DFT results

compound & space group & system & theory & spin population summed over all Al atoms [electrons] & spin population summed over all B atoms [electrons] & spin population summed over all N atoms [electrons] \\
\hline
wurtzite AlN & P63mc & B on Al's site next to interstitial N, charge +2, spin 1/2, about Cs symmetry & HSE & 0.09 & -0.01 & 0.92 \\